Computed values

Compound, Space group, Case, Method, Remark, Result, measured
BaLaZn2Si2, P-3m1, -, rMS-RPBEl, -, DOS within ~0.2 eV of E_F 0.549 states/eV per atom, -
MgBr2 (magnesium bromide), "P6_3mc, No. 186", on the lattice of MgCl2, HSE06+D3(BJ), -, calculated band gap E_g 6.13 eV, unstrained MgBr2 (P-3m1): band gap 8.2 eV
CaNi2B2, C2/c, -, r²SCAN, -, room-temperature resistivity 30.1 μΩ cm, -
GaAl4Sb5, R3m, -, AM05, -, calculated smallest direct gap 0.638 eV, "Al0.8Ga0.2Sb (alloy, F-43m): band gap 1.49 eV (300 K, cast ingot, p-type 8.6e17 to 2.8e18 cm-3, optical)"
B1 zinc(II) oxide, -, -, HSE06+D3(BJ), -, calculated band gap E_g 2.87 eV, "ZnO (hexagonal): band gap 3.2 eV (300 K, direct)"
BaPtWO6, P312, -, r2SCAN+D3(BJ), -, "lowest Γ-point phonon frequency excluding acoustic modes (imaginary reported as negative) 81.15 cm⁻¹; relative permittivity ε_r (electronic contribution, averaged over directions) 4.734; direction-averaged n(0) 2.176; linear birefringence (e-ray index minus o-ray index) -0.508", -
MgGeP2 (magnesium germanium phosphide), "I-42d, No. 122", +0.75% shear strain between [100] and [001], SCAN, -, calculated band gap E_g 1.71 eV, "unstrained MgGeP2 (sphalerite, F-43m): band gap 2.0 eV"
Au2ZnGeSe4, "I-42m, No. 121", -, GGA-PBEsol, without LO-TO splitting, top zone-centre optical mode 244 cm⁻¹, -